Simulation summary

[CCSD(T)//ωB97X-D3(BJ)] SeH⁻ + SiH₃⁺ ion-pair channel of gas-phase SeH(SiH₃) under electron impact (remark: not checked against measurements): minimum energy thermochemically required for the reaction at 0 K = 9.15 eV
[B2GP-PLYP-D3(BJ)//ωB97X-D3(BJ)] gas-phase DEA reaction e⁻ + FeCl → Fe + Cl⁻ (remark: not checked against measurements; a ground state's spin is unsure): minimum energy thermochemically required for the reaction at 0 K = -0.12 eV
[B2GP-PLYP-D3(BJ)//ωB97X-D3(BJ)] the gas-phase dissociative ionization e⁻ + nOctSH → CH3CH2CH2CH2CH2CH2CH2CH2S⁺ (rearranged) + H + 2 e⁻, parent molecule: 1-octanethiol (remark: not checked against measurements): minimum energy thermochemically required for the reaction at 0 K = 10.07 eV
[ωB97M-V//ωB97X-D3(BJ)] gas-phase dissociative ionization e⁻ + SiH2Ph → SiH2 + Ph⁺ + 2 e⁻ (remark: not checked against measurements): minimum energy thermochemically required for the reaction at 0 K = 11.23 eV
[B2GP-PLYP-D3(BJ)//ωB97X-D3(BJ)] GaCl⁻ formation through loss of neutral AsH₃ in DEA to gaseous GaCl(AsH₃) (remark: not checked against measurements): minimum energy thermochemically required for the reaction at 0 K = 0.00 eV
[CCSD(T)//ωB97X-D3(BJ)] ion-pair production in the gas phase (e + Sn(SH)₂ → Sn(SH)⁺ + SH⁻ + e) (remark: not checked against measurements): minimum energy thermochemically required for the reaction at 0 K = 7.86 eV
[ωB97M-V//ωB97X-D3(BJ)] dissociation of an isolated OsOF₂ molecule into OsF₂ and O⁻ upon capture of a free electron (remark: not checked against measurements): minimum energy thermochemically required for the reaction at 0 K = 3.97 eV
[PBE0-D3(BJ)//ωB97X-D3(BJ)] gas-phase dissociative ionization e⁻ + ZrMeF → ZrF⁺ + CH3 + 2 e⁻ (remark: not checked against measurements; a ground state's spin is unsure): minimum energy thermochemically required for the reaction at 0 K = 9.73 eV
[PBE0-D3(BJ)//ωB97X-D3(BJ)] the gas-phase ion-pair formation e⁻ + ZnH(hmds) → ZnH⁻ + hmds⁺ (rearranged) + e⁻, hmds: bis(trimethylsilyl)amido (remark: not checked against measurements): minimum energy thermochemically required for the reaction at 0 K = 8.73 eV
[ωB97M-V//ωB97X-D3(BJ)] gas-phase dissociative electron attachment e⁻ + ZrCl4(NHMe2) → ZrCl3(NHMe2)⁻ + Cl (remark: not checked against measurements; a ground state's spin is unsure; spin-contaminated): minimum energy thermochemically required for the reaction at 0 K = 3.90 eV
[PBE0-D3(BJ)//ωB97X-D3(BJ)] gas-phase dissociative electron attachment e⁻ + SiMe(vinyl) → Si(vinyl)⁻ + CH3 (remark: not checked against measurements): minimum energy thermochemically required for the reaction at 0 K = 1.86 eV
[ωB97M-V//ωB97X-D3(BJ)] gas-phase ion-pair formation e⁻ + YMeCl2 → YMeCl⁺ + Cl⁻ + e⁻ (remark: not checked against measurements): minimum energy thermochemically required for the reaction at 0 K = 7.93 eV